Relaxed structures from a DFT study of a neutral Sb atom on Si's site in clean Si(001)-2×1, strained by +3.0% in its plane

They can include metastable forms and reference structures, such as a clean host or a free molecule. Learned potentials proposed many of the starting structures, and made any amorphous part.

A slab (H32SbSi223, net moment 3 μB), relaxed in r2SCAN+rVV10 with the first 64 atoms held:
256
Lattice="15.836 0 0 0 15.836 0 0 0 30" pbc="T T F"
H 1.154 1.98 6
H 2.805 1.98 6
H 5.113 1.98 6
H 6.764 1.98 6
H 9.072 1.98 6
H 10.723 1.98 6
H 13.031 1.98 6
H 14.682 1.98 6
H 1.154 5.939 6
H 2.805 5.939 6
H 5.113 5.939 6
H 6.764 5.939 6
H 9.072 5.939 6
H 10.723 5.939 6
H 13.031 5.939 6
H 14.682 5.939 6
H 1.154 9.898 6
H 2.805 9.898 6
H 5.113 9.898 6
H 6.764 9.898 6
H 9.072 9.898 6
H 10.723 9.898 6
H 13.031 9.898 6
H 14.682 9.898 6
H 1.154 13.857 6
H 2.805 13.857 6
H 5.113 13.857 6
H 6.764 13.857 6
H 9.072 13.857 6
H 10.723 13.857 6
H 13.031 13.857 6
H 14.682 13.857 6
Si 0 1.98 6.942
Si 3.959 1.98 6.942
Si 7.918 1.98 6.942
Si 11.877 1.98 6.942
Si 0 5.939 6.942
Si 3.959 5.939 6.942
Si 7.918 5.939 6.942
Si 11.877 5.939 6.942
Si 0 9.898 6.942
Si 3.959 9.898 6.942
Si 7.918 9.898 6.942
Si 11.877 9.898 6.942
Si 0 13.857 6.942
Si 3.959 13.857 6.942
Si 7.918 13.857 6.942
Si 11.877 13.857 6.942
Si 0 0 8.273
Si 3.959 0 8.273
Si 7.918 0 8.273
Si 11.877 0 8.273
Si 0 3.959 8.273
Si 3.959 3.959 8.273
Si 7.918 3.959 8.273
Si 11.877 3.959 8.273
Si 0 7.918 8.273
Si 3.959 7.918 8.273
Si 7.918 7.918 8.273
Si 11.877 7.918 8.273
Si 0 11.877 8.273
Si 3.959 11.877 8.273
Si 7.918 11.877 8.273
Si 11.877 11.877 8.273
Si 1.98 0.001 9.596
Si 5.938 0 9.605
Si 9.898 0.001 9.597
Si 13.857 0 9.604
Si 1.979 3.959 9.597
Si 5.938 3.959 9.605
Si 9.897 3.959 9.598
Si 13.857 3.959 9.605
Si 1.98 7.918 9.597
Si 5.938 7.918 9.605
Si 9.898 7.918 9.598
Si 13.857 7.918 9.605
Si 1.979 11.876 9.596
Si 5.938 11.877 9.605
Si 9.897 11.877 9.597
Si 13.857 11.877 9.605
Si 1.98 1.98 10.922
Si 5.937 1.98 10.936
Si 9.897 1.98 10.923
Si 13.858 1.98 10.936
Si 1.979 5.938 10.921
Si 5.937 5.939 10.936
Si 9.897 5.938 10.923
Si 13.857 5.938 10.936
Si 1.98 9.897 10.922
Si 5.938 9.897 10.936
Si 9.897 9.897 10.923
Si 13.857 9.897 10.936
Si 1.98 13.856 10.917
Si 5.937 13.856 10.935
Si 9.898 13.857 10.921
Si 13.858 13.856 10.935
Si 0.009 1.979 12.258
Si 3.95 1.98 12.258
Si 7.924 1.979 12.257
Si 11.87 1.98 12.257
Si 0.01 5.938 12.257
Si 3.949 5.939 12.257
Si 7.924 5.938 12.257
Si 11.87 5.938 12.257
Si 0.009 9.897 12.257
Si 3.95 9.898 12.258
Si 7.925 9.897 12.257
Si 11.87 9.899 12.257
Si 0.012 13.857 12.253
Si 3.947 13.856 12.253
Si 7.926 13.856 12.255
Si 11.87 13.857 12.255
Si 7.925 -0.001 13.585
Si 11.865 -0.001 13.584
Si 0.016 3.96 13.586
Si 3.947 3.96 13.587
Si 7.927 3.958 13.586
Si 11.871 3.959 13.587
Si 0.011 7.917 13.587
Si 3.943 7.917 13.586
Si 7.925 7.918 13.586
Si 11.865 7.919 13.584
Si 0.019 11.879 13.582
Si 3.946 11.879 13.584
Si 7.931 11.877 13.584
Si 11.871 11.878 13.585
Si 0.013 15.834 13.583
Si 3.941 15.834 13.582
Si 1.977 0 14.944
Si 1.982 3.959 14.945
Si 5.937 3.959 14.892
Si 9.899 3.957 14.934
Si 13.865 3.959 14.89
Si 1.977 7.918 14.944
Si 5.932 7.918 14.888
Si 9.895 7.92 14.937
Si 13.854 7.919 14.888
Si 1.982 11.877 14.944
Si 5.938 11.882 14.882
Si 9.901 11.879 14.937
Si 13.867 11.883 14.882
Si 5.929 15.83 14.882
Si 9.895 15.834 14.936
Si 13.858 15.831 14.882
Si 5.924 1.97 16.198
Si 13.868 1.971 16.197
Si 5.932 5.941 16.211
Si 13.86 5.94 16.208
Si 5.929 9.904 16.196
Si 13.869 9.905 16.195
Si 5.936 13.857 16.206
Si 13.861 13.857 16.206
Si 1.979 1.98 16.286
Si 9.896 1.979 16.273
Si 1.979 5.939 16.286
Si 9.896 5.937 16.272
Si 1.981 9.896 16.286
Si 9.898 9.9 16.275
Si 1.981 13.856 16.285
Si 9.898 13.857 16.28
Si 3.995 1.976 17.582
Si 7.865 1.964 17.551
Si 11.927 1.966 17.55
Si 15.798 1.976 17.579
Si 3.995 5.94 17.584
Si 7.881 5.938 17.566
Si 11.912 5.933 17.564
Si 15.797 5.942 17.581
Si 4 9.899 17.577
Si 7.868 9.914 17.553
Si 11.931 9.914 17.552
Si 15.797 9.898 17.578
Si 4 13.855 17.576
Si 7.877 13.859 17.568
Si 11.92 13.856 17.568
Si 15.798 13.858 17.577
Si 7.882 0 18.899
Si 11.945 0.001 18.894
Si 7.818 3.942 18.871
Si 11.939 3.941 18.878
Si 3.994 3.959 18.91
Si 15.761 3.959 18.903
Si 4.027 7.923 18.912
Si 7.856 7.933 18.873
Si 11.973 7.93 18.866
Si 15.801 7.922 18.915
Si 3.999 11.877 18.907
Si 7.849 11.881 18.897
Si 11.913 11.88 18.9
Si 15.77 11.878 18.904
Si 4.026 15.829 18.911
Si 15.803 15.832 18.914
Si 9.87 3.774 20.006
Si 9.923 8.099 20.002
Si 1.952 3.956 20.111
Si 2.001 7.923 20.136
Si 1.961 11.878 20.116
Si 9.875 11.9 20.109
Si 2.003 15.832 20.137
Si 9.921 15.816 20.107
Si 5.965 0.003 20.346
Si 13.871 0.008 20.341
Si 5.924 11.88 20.349
Si 13.835 11.879 20.344
Si 5.918 3.954 20.362
Si 13.834 3.953 20.363
Si 5.964 7.919 20.358
Si 13.87 7.913 20.354
Si 9.902 1.914 21.434
Si 1.978 1.986 21.41
Si 1.976 5.931 21.401
Sb 9.897 5.938 21.388
Si 1.995 9.917 21.423
Si 9.893 9.961 21.429
Si 1.997 13.838 21.424
Si 9.898 13.859 21.403
Si 5.947 1.975 21.733
Si 13.853 1.976 21.738
Si 5.92 5.939 21.742
Si 13.876 5.933 21.747
Si 5.958 9.898 21.725
Si 13.821 9.895 21.713
Si 5.963 13.863 21.72
Si 13.821 13.865 21.709
Si 3.838 1.894 22.918
Si 11.753 1.887 22.937
Si 0.126 2.085 22.924
Si 8.046 2.059 22.937
Si 0.142 5.828 22.926
Si 3.817 6.023 22.919
Si 3.862 9.806 22.915
Si 11.739 9.813 22.939
Si 0.085 9.903 22.895
Si 8.047 9.987 22.934
Si 8.056 13.768 22.921
Si 0.084 13.853 22.891
Si 3.867 13.953 22.913
Si 11.736 13.955 22.925
Si 7.93 5.861 23.098
Si 11.864 6.014 23.099
Si 1.027 0.034 23.612
Si 2.949 3.953 23.615
Si 1.026 7.887 23.618
Si 10.871 11.886 23.615
Si 8.927 15.831 23.621
Si 10.9 3.943 23.68
Si 8.896 7.931 23.681
Si 3.169 11.881 23.729
Si 0.825 11.88 23.96
Si 3.252 0.003 24.262
Si 8.651 3.924 24.329
Si 0.727 3.954 24.291
Si 3.252 7.918 24.268
Si 11.145 7.949 24.338
Si 8.644 11.883 24.285
Si 11.154 15.834 24.298

A slab (H32SbSi223, net moment 3 μB), relaxed in r2SCAN+rVV10 with the first 64 atoms held:
256
Lattice="15.836 0 0 0 15.836 0 0 0 30" pbc="T T F"
H 1.154 1.98 6
H 2.805 1.98 6
H 5.113 1.98 6
H 6.764 1.98 6
H 9.072 1.98 6
H 10.723 1.98 6
H 13.031 1.98 6
H 14.682 1.98 6
H 1.154 5.939 6
H 2.805 5.939 6
H 5.113 5.939 6
H 6.764 5.939 6
H 9.072 5.939 6
H 10.723 5.939 6
H 13.031 5.939 6
H 14.682 5.939 6
H 1.154 9.898 6
H 2.805 9.898 6
H 5.113 9.898 6
H 6.764 9.898 6
H 9.072 9.898 6
H 10.723 9.898 6
H 13.031 9.898 6
H 14.682 9.898 6
H 1.154 13.857 6
H 2.805 13.857 6
H 5.113 13.857 6
H 6.764 13.857 6
H 9.072 13.857 6
H 10.723 13.857 6
H 13.031 13.857 6
H 14.682 13.857 6
Si 0 1.98 6.942
Si 3.959 1.98 6.942
Si 7.918 1.98 6.942
Si 11.877 1.98 6.942
Si 0 5.939 6.942
Si 3.959 5.939 6.942
Si 7.918 5.939 6.942
Si 11.877 5.939 6.942
Si 0 9.898 6.942
Si 3.959 9.898 6.942
Si 7.918 9.898 6.942
Si 11.877 9.898 6.942
Si 0 13.857 6.942
Si 3.959 13.857 6.942
Si 7.918 13.857 6.942
Si 11.877 13.857 6.942
Si 0 0 8.273
Si 3.959 0 8.273
Si 7.918 0 8.273
Si 11.877 0 8.273
Si 0 3.959 8.273
Si 3.959 3.959 8.273
Si 7.918 3.959 8.273
Si 11.877 3.959 8.273
Si 0 7.918 8.273
Si 3.959 7.918 8.273
Si 7.918 7.918 8.273
Si 11.877 7.918 8.273
Si 0 11.877 8.273
Si 3.959 11.877 8.273
Si 7.918 11.877 8.273
Si 11.877 11.877 8.273
Si 1.979 0.001 9.596
Si 5.938 0 9.605
Si 9.897 0.001 9.597
Si 13.857 0 9.605
Si 1.98 3.959 9.597
Si 5.938 3.959 9.605
Si 9.898 3.959 9.597
Si 13.857 3.959 9.605
Si 1.979 7.918 9.597
Si 5.938 7.918 9.605
Si 9.897 7.918 9.598
Si 13.857 7.918 9.605
Si 1.98 11.876 9.596
Si 5.938 11.877 9.605
Si 9.898 11.877 9.597
Si 13.857 11.877 9.605
Si 1.98 1.98 10.922
Si 5.937 1.98 10.936
Si 9.898 1.98 10.923
Si 13.858 1.98 10.936
Si 1.979 5.939 10.921
Si 5.937 5.939 10.936
Si 9.898 5.938 10.923
Si 13.858 5.939 10.936
Si 1.979 9.897 10.922
Si 5.937 9.897 10.936
Si 9.897 9.897 10.923
Si 13.857 9.897 10.936
Si 1.979 13.856 10.917
Si 5.937 13.857 10.935
Si 9.898 13.857 10.921
Si 13.858 13.856 10.935
Si 0.009 1.98 12.258
Si 3.95 1.98 12.258
Si 7.925 1.979 12.257
Si 11.871 1.979 12.257
Si 0.009 5.938 12.257
Si 3.95 5.939 12.257
Si 7.925 5.938 12.257
Si 11.87 5.939 12.257
Si 0.009 9.897 12.258
Si 3.95 9.897 12.257
Si 7.925 9.898 12.257
Si 11.869 9.898 12.257
Si 0.012 13.856 12.253
Si 3.947 13.857 12.253
Si 7.926 13.856 12.255
Si 11.869 13.857 12.255
Si 3.946 -0.002 13.583
Si 7.93 -0.001 13.584
Si 11.87 -0.001 13.585
Si 0.011 3.96 13.587
Si 3.943 3.96 13.586
Si 7.924 3.959 13.587
Si 11.868 3.959 13.586
Si 0.016 7.917 13.586
Si 3.948 7.917 13.587
Si 7.93 7.918 13.584
Si 11.87 7.918 13.586
Si 0.012 11.878 13.584
Si 3.94 11.879 13.582
Si 7.924 11.878 13.585
Si 11.864 11.878 13.584
Si 0.018 15.833 13.582
Si 1.982 0 14.944
Si 1.977 3.96 14.945
Si 5.93 3.959 14.89
Si 9.896 3.957 14.934
Si 13.858 3.958 14.892
Si 1.982 7.918 14.944
Si 5.941 7.919 14.888
Si 9.9 7.92 14.937
Si 13.862 7.918 14.888
Si 1.977 11.877 14.944
Si 5.928 11.883 14.882
Si 9.894 11.88 14.937
Si 13.857 11.882 14.882
Si 5.937 15.831 14.882
Si 9.9 15.834 14.936
Si 13.866 15.83 14.882
Si 5.927 1.971 16.197
Si 13.871 1.97 16.198
Si 5.935 5.94 16.209
Si 13.863 5.941 16.211
Si 5.926 9.905 16.195
Si 13.866 9.904 16.195
Si 5.934 13.857 16.206
Si 13.859 13.857 16.206
Si 1.98 1.98 16.286
Si 9.899 1.979 16.273
Si 1.98 5.939 16.286
Si 9.899 5.937 16.271
Si 1.978 9.897 16.286
Si 9.897 9.9 16.275
Si 1.978 13.856 16.285
Si 9.897 13.857 16.28
Si 7.868 1.967 17.55
Si 3.997 1.975 17.579
Si 11.93 1.963 17.551
Si 15.8 1.976 17.581
Si 3.998 5.941 17.581
Si 7.883 5.935 17.564
Si 11.913 5.937 17.566
Si 15.8 5.941 17.584
Si 3.998 9.898 17.577
Si 7.864 9.915 17.551
Si 11.927 9.913 17.553
Si 15.794 9.9 17.577
Si 3.997 13.857 17.577
Si 7.875 13.857 17.568
Si 11.918 13.857 17.569
Si 15.795 13.855 17.576
Si 7.85 0.001 18.893
Si 11.913 -0.001 18.899
Si 7.856 3.942 18.878
Si 11.977 3.941 18.872
Si 4.034 3.959 18.903
Si 15.801 3.959 18.91
Si 3.994 7.922 18.915
Si 7.823 7.931 18.866
Si 11.939 7.933 18.873
Si 15.768 7.924 18.912
Si 4.025 11.878 18.904
Si 7.881 11.88 18.9
Si 11.947 11.88 18.898
Si 15.796 11.877 18.907
Si 3.991 15.832 18.914
Si 15.769 15.829 18.911
Si 9.925 3.774 20.005
Si 9.872 8.1 20.003
Si 2.008 3.955 20.11
Si 1.957 7.924 20.135
Si 1.998 11.878 20.116
Si 9.92 11.9 20.109
Si 1.955 15.832 20.137
Si 9.874 15.816 20.106
Si 5.924 0.008 20.341
Si 13.83 0.002 20.346
Si 5.96 11.879 20.344
Si 13.872 11.88 20.349
Si 5.961 3.953 20.363
Si 13.878 3.954 20.363
Si 5.925 7.912 20.354
Si 13.831 7.919 20.359
Si 9.893 1.914 21.434
Si 1.98 1.985 21.411
Si 1.983 5.931 21.4
Sb 9.898 5.938 21.388
Si 1.964 9.918 21.424
Si 9.902 9.961 21.43
Si 1.963 13.837 21.424
Si 9.898 13.859 21.403
Si 5.94 1.976 21.738
Si 13.85 1.974 21.734
Si 5.918 5.933 21.747
Si 13.877 5.939 21.743
Si 5.973 9.895 21.714
Si 13.837 9.898 21.725
Si 5.973 13.866 21.708
Si 13.833 13.863 21.72
Si 0.122 1.892 22.92
Si 8.041 1.885 22.936
Si 3.832 2.086 22.925
Si 11.75 2.059 22.937
Si 3.815 5.828 22.926
Si 0.144 6.024 22.92
Si 0.098 9.804 22.917
Si 8.054 9.812 22.939
Si 3.874 9.903 22.896
Si 11.748 9.989 22.934
Si 11.74 13.769 22.921
Si 3.875 13.853 22.892
Si 0.092 13.953 22.914
Si 8.058 13.954 22.924
Si 11.866 5.862 23.098
Si 7.931 6.013 23.099
Si 2.931 0.034 23.613
Si 1.011 3.952 23.616
Si 2.931 7.888 23.62
Si 8.922 11.885 23.614
Si 10.868 15.832 23.621
Si 8.895 3.941 23.679
Si 10.899 7.932 23.681
Si 0.794 11.88 23.723
Si 3.137 11.88 23.963
Si 0.707 0.001 24.266
Si 11.144 3.924 24.327
Si 3.232 3.955 24.293
Si 0.707 7.918 24.275
Si 8.649 7.948 24.337
Si 11.149 11.884 24.284
Si 8.641 15.833 24.296

A slab (H32SbSi223, net moment 1 μB), relaxed in r2SCAN+rVV10 with the first 64 atoms held:
256
Lattice="15.836 0 0 0 15.836 0 0 0 30" pbc="T T F"
H 1.154 1.98 6
H 2.805 1.98 6
H 5.113 1.98 6
H 6.764 1.98 6
H 9.072 1.98 6
H 10.723 1.98 6
H 13.031 1.98 6
H 14.682 1.98 6
H 1.154 5.939 6
H 2.805 5.939 6
H 5.113 5.939 6
H 6.764 5.939 6
H 9.072 5.939 6
H 10.723 5.939 6
H 13.031 5.939 6
H 14.682 5.939 6
H 1.154 9.898 6
H 2.805 9.898 6
H 5.113 9.898 6
H 6.764 9.898 6
H 9.072 9.898 6
H 10.723 9.898 6
H 13.031 9.898 6
H 14.682 9.898 6
H 1.154 13.857 6
H 2.805 13.857 6
H 5.113 13.857 6
H 6.764 13.857 6
H 9.072 13.857 6
H 10.723 13.857 6
H 13.031 13.857 6
H 14.682 13.857 6
Si 0 1.98 6.942
Si 3.959 1.98 6.942
Si 7.918 1.98 6.942
Si 11.877 1.98 6.942
Si 0 5.939 6.942
Si 3.959 5.939 6.942
Si 7.918 5.939 6.942
Si 11.877 5.939 6.942
Si 0 9.898 6.942
Si 3.959 9.898 6.942
Si 7.918 9.898 6.942
Si 11.877 9.898 6.942
Si 0 13.857 6.942
Si 3.959 13.857 6.942
Si 7.918 13.857 6.942
Si 11.877 13.857 6.942
Si 0 0 8.273
Si 3.959 0 8.273
Si 7.918 0 8.273
Si 11.877 0 8.273
Si 0 3.959 8.273
Si 3.959 3.959 8.273
Si 7.918 3.959 8.273
Si 11.877 3.959 8.273
Si 0 7.918 8.273
Si 3.959 7.918 8.273
Si 7.918 7.918 8.273
Si 11.877 7.918 8.273
Si 0 11.877 8.273
Si 3.959 11.877 8.273
Si 7.918 11.877 8.273
Si 11.877 11.877 8.273
Si 1.98 0 9.597
Si 5.939 0 9.604
Si 9.898 0 9.597
Si 13.857 0 9.602
Si 1.979 3.959 9.597
Si 5.938 3.959 9.605
Si 9.897 3.958 9.597
Si 13.856 3.958 9.604
Si 1.98 7.918 9.597
Si 5.939 7.918 9.605
Si 9.898 7.918 9.597
Si 13.857 7.918 9.604
Si 1.979 11.877 9.597
Si 5.938 11.877 9.605
Si 9.897 11.878 9.597
Si 13.856 11.878 9.604
Si 1.979 1.979 10.923
Si 5.938 1.979 10.936
Si 9.898 1.979 10.922
Si 13.857 1.977 10.933
Si 1.979 5.938 10.922
Si 5.938 5.938 10.936
Si 9.898 5.938 10.922
Si 13.857 5.938 10.935
Si 1.979 9.898 10.922
Si 5.938 9.898 10.936
Si 9.898 9.898 10.922
Si 13.857 9.898 10.935
Si 1.979 13.857 10.922
Si 5.938 13.857 10.936
Si 9.898 13.857 10.922
Si 13.857 13.859 10.933
Si 0.007 1.976 12.255
Si 3.951 1.979 12.257
Si 7.926 1.977 12.257
Si 11.87 1.977 12.255
Si 0.008 5.938 12.257
Si 3.95 5.937 12.257
Si 7.927 5.937 12.257
Si 11.869 5.938 12.257
Si 0.008 9.898 12.257
Si 3.95 9.899 12.257
Si 7.927 9.898 12.257
Si 11.87 9.899 12.257
Si 0.007 13.859 12.255
Si 3.951 13.858 12.257
Si 7.926 13.858 12.257
Si 11.87 13.86 12.255
Si 0.008 0 13.589
Si 3.944 0 13.588
Si 7.926 0 13.59
Si 11.863 0 13.587
Si 0.01 3.955 13.581
Si 3.95 3.958 13.586
Si 7.934 3.957 13.584
Si 11.873 3.956 13.582
Si 0.006 7.918 13.586
Si 3.942 7.918 13.583
Si 7.928 7.918 13.584
Si 11.865 7.918 13.584
Si 0.01 11.88 13.581
Si 3.95 11.878 13.586
Si 7.934 11.878 13.584
Si 11.873 11.881 13.582
Si 1.976 0 14.944
Si 5.933 0 14.891
Si 9.894 0 14.944
Si 13.852 0 14.891
Si 1.977 3.95 14.934
Si 9.906 3.949 14.933
Si 5.944 3.954 14.887
Si 13.861 3.957 14.89
Si 1.974 7.918 14.939
Si 5.933 7.918 14.882
Si 9.896 7.918 14.938
Si 13.851 7.918 14.891
Si 1.977 11.886 14.934
Si 5.944 11.882 14.887
Si 9.906 11.886 14.933
Si 13.861 11.879 14.89
Si 5.938 1.979 16.211
Si 13.857 1.979 16.209
Si 5.938 5.939 16.197
Si 13.856 5.937 16.207
Si 5.938 9.897 16.198
Si 13.856 9.899 16.207
Si 5.938 13.857 16.211
Si 13.857 13.857 16.209
Si 1.978 1.978 16.286
Si 9.899 1.979 16.285
Si 1.963 5.929 16.269
Si 9.914 5.929 16.268
Si 1.963 9.907 16.269
Si 9.914 9.907 16.268
Si 1.978 13.857 16.286
Si 9.899 13.857 16.285
Si 3.987 5.903 17.547
Si 7.89 5.907 17.546
Si 3.987 9.932 17.547
Si 7.89 9.93 17.546
Si 3.999 1.976 17.577
Si 7.877 1.974 17.576
Si 11.919 1.979 17.576
Si 15.795 1.978 17.577
Si 11.921 5.934 17.579
Si 15.791 5.936 17.579
Si 11.921 9.901 17.579
Si 15.791 9.9 17.578
Si 3.999 13.859 17.577
Si 7.877 13.862 17.576
Si 11.919 13.856 17.576
Si 15.795 13.859 17.577
Si 3.881 7.917 18.792
Si 8.041 7.918 18.795
Si 4.034 -0.001 18.91
Si 7.888 0 18.915
Si 11.955 0 18.902
Si 15.805 0 18.908
Si 3.981 3.95 18.917
Si 7.848 3.951 18.91
Si 11.914 3.956 18.908
Si 15.759 3.957 18.905
Si 11.97 7.918 18.904
Si 15.785 7.918 18.906
Si 3.981 11.885 18.917
Si 7.848 11.886 18.91
Si 11.913 11.879 18.909
Si 15.758 11.879 18.905
Si 2.008 0 20.116
Si 9.933 0 20.114
Si 1.942 3.954 20.122
Si 9.873 3.951 20.114
Si 1.964 7.918 20.137
Si 9.97 7.918 20.143
Si 1.942 11.882 20.122
Si 9.873 11.886 20.114
Si 5.964 0 20.362
Si 13.883 0 20.351
Si 5.911 3.914 20.357
Si 13.832 3.956 20.359
Sb 5.966 7.918 20.388
Si 13.881 7.918 20.363
Si 5.911 11.922 20.357
Si 13.832 11.88 20.359
Si 1.977 1.974 21.41
Si 9.9 1.976 21.406
Si 1.98 5.928 21.412
Si 9.893 5.921 21.412
Si 1.98 9.909 21.412
Si 9.893 9.915 21.411
Si 1.976 13.861 21.41
Si 9.899 13.86 21.407
Si 13.859 1.974 21.732
Si 13.862 5.937 21.737
Si 13.862 9.899 21.737
Si 13.859 13.862 21.732
Si 5.937 1.959 21.756
Si 5.936 13.876 21.756
Si 5.93 5.764 21.883
Si 5.93 10.072 21.883
Si 3.818 1.878 22.937
Si 11.754 1.877 22.923
Si 0.125 2.067 22.926
Si 8.057 2.071 22.933
Si 0.132 5.845 22.935
Si 11.75 6.016 22.924
Si 11.75 9.82 22.924
Si 0.132 9.99 22.935
Si 0.125 13.768 22.926
Si 8.056 13.764 22.934
Si 3.817 13.958 22.937
Si 11.754 13.958 22.923
Si 8.083 5.808 22.978
Si 3.79 6.011 22.976
Si 3.79 9.825 22.976
Si 8.083 10.027 22.978
Si 1.004 -0.001 23.632
Si 8.936 -0.001 23.632
Si 10.883 3.942 23.642
Si 1.005 7.917 23.642
Si 10.883 11.895 23.642
Si 2.924 3.935 23.662
Si 8.902 7.918 23.653
Si 2.924 11.902 23.662
Si 11.132 7.919 24.237
Si 3.228 0 24.304
Si 11.162 0 24.287
Si 0.695 3.949 24.294
Si 8.665 3.926 24.33
Si 3.233 7.918 24.329
Si 0.695 11.886 24.294
Si 8.664 11.909 24.332
